Calculated properties

BiRhBr₆ (C2), free-standing 2D crystal, thickness 1 layer by r2SCAN+D3(BJ) => formation energy from the elements -0.81 eV per atom
Hg₃Zn₂Te₅ (C2), Cd_Hg center (site 2 of 2), on 1 of 9 sublattice sites by MS1 (remark: doubtful: it includes the strain energy of another functional's geometry) => ΔE_sub -0.43 eV
Sc₆InGa₅ (Immm) by r2SCAN => length of lattice vector a 4.752 Å, lattice constant b 6.833 Å, c lattice constant 14.24 Å
In8AlGaP6Sb4 (C2) by WC => calculated energy band gap 0.00 eV
alpha-VIr (Cmmm), (100) surface plane, film 11.5 angstroms in thickness by r2SCAN => calculated energy band gap 0.00 eV
silver indium telluride (I4̄2d), P_In center, on 1 of 8 sublattice sites by LDA => calculated maximum gap around the Fermi energy 0.201 eV, calculated gap between the highest occupied and lowest unoccupied levels 0.201 eV [lab value: undoped AgInTe2 (I-42d): band gap = 1.0 eV]
K₂AuBr₄ (P4/mmm), neutral V_Au center, supercell of 28 atoms by PBEsol => near-Fermi-level density of states (DOS, window half-width ≈ 0.4 eV) 0.230 states/eV per atom
Pt₂AgB (P2₁/m) by HSEsol => near-Fermi-level density of states (DOS, window half-width ≈ 0.2 eV) 0.182 states/eV per atom
BaCaN₄ (C2), neutral Ca_Ba center, supercell of 24 atoms by r2SCAN+SOC => near-Fermi-level density of states (DOS, window half-width ≈ 0.4 eV) 0.473 states/eV per atom
Fe₃Ni₅ (R3m), (112̄0) surface plane, film 6.2 angstroms in thickness by EAM (force field) => surface energy per unit area 1.88 J/m^2
Ag₃Cu (P6̄m2), (112̄0) surface plane, film 5.6 angstroms in thickness by EAM (force field) => surface energy per unit area 1.04 J/m^2
CaAu2Zn5 (Immm), (100) surface, 9.5 Å film by vdW-DF-C09 => near-Fermi-level density of states (DOS, window half-width ≈ 0.2 eV) 0.460 states/eV per atom
NbRh₈ (I4/mmm), (100) surface plane, film 8.1 angstroms in thickness by r2SCAN => vacuum work function 4.37 eV
Ag₂RuBr₆, neutral V_Ag center in a sheet, 36-atom supercell, elemental reference states by PBEsol => energy of formation 0.65 eV
Hf₆Sn₂Ge (P6̄2m), (101̄0) surface plane, film 13.1 angstroms in thickness by r2SCAN => calculated energy band gap 0.00 eV
HfZrTi₂Se₈ (C2/m), free-standing 2D crystal, thickness 1 layer by r2SCAN+D3(BJ) => calculated energy band gap 0.19 eV
La₄Ga₃Sn (Pmm2), neutral V_Ga center (site 1 of 3), 32-atom supercell, elemental reference states by r2SCAN => energy of formation 2.36 eV
Hf₃Ta₂NbN₆ (P3m1), neutral V_Nb center, 48-atom supercell, elemental reference states by HSE06 (remark: doubtful: it includes the strain energy of another functional's geometry) => energy of formation 3.33 eV
HfZrInAl (P4mm), neutral Hfᵢ center, 32-atom supercell, elemental reference states by r2SCAN => energy of formation 4.44 eV
titanium trifluoride (Pm3̄m), Zr_Ti center, on 1 of 8 sublattice sites by r2SCAN (remark: doubtful: the run may have ended in a false, metastable or unconverged electronic or spin state) => near-Fermi-level density of states (DOS, window half-width ≈ 0.4 eV) 0.497 states/eV per atom, spin polarization P close to the Fermi level 99.95 %
ScZrRuGa (P4mm), neutral Zr-on-Ga antisite, 32-atom cell by PBEsol => near-Fermi-level density of states (DOS, window half-width ≈ 0.4 eV) 0.563 states/eV per atom
ScRhCoIn (F4̄3m) by PBEsol (remark: without LO-TO splitting) => top zone-centre optical mode 245 cm^-1
AgCuF₆ (R3̄), (101̄0) surface plane, film 6.1 angstroms in thickness by r2SCAN+rVV10 (remark: doubtful: it includes the strain energy of another functional's geometry) => surface energy per unit area 0.83 J/m^2
MoPd₁₂ (Im3̄) by PET-OMat-S (machine-learned potential) => Hill-averaged shear modulus GH 46.13 GPa, E_Hill 125.8 GPa, elastic constant C11 231.1 GPa, elastic constant C12 115.8 GPa, elastic constant C44 39.74 GPa, Poisson's ratio νH in the Hill approximation 0.364
RuRh₃Co₂ (P3m1), (112̄0) surface plane, film 4.0 angstroms in thickness by r2SCAN => net spin moment 1.38 μB per atom
BaCu₂In (P6₃/mmc), (101̄0) surface plane, film 11.7 angstroms in thickness by TASK => vacuum work function 2.02 eV
PoGa₂Se₄ (I4/m) by HSE06 => CBM effective mass 0.26 m0
WO2F2, sheet by r2SCAN (remark: doubtful) => VBM depth below vacuum 9.44 eV
Sn₂PbTeO₄Br₂ (Amm2) by HSE06 => formation energy from the elements -1.04 eV per atom
ScCo₄Al₈ (Immm), Cd_Al center (next to 5 Al, 4 Co and 1 Sc), on 1 of 16 sublattice sites by PBEsol (remark: doubtful: it relaxed to a cell whose proportions differ from the given one's by over 8%) => ΔE_sub 1.16 eV
NiSeS (P213), (001) surface, 14.2 Å film by HISS (remark: doubtful: it includes the strain energy of another functional's geometry) => surface energy per unit area -0.59 J/m^2
In3BiTe4 (Pmmn), Zn substituting for In (site 2 of 2), 1 in 12 by PBEsol => ΔE_sub 0.34 eV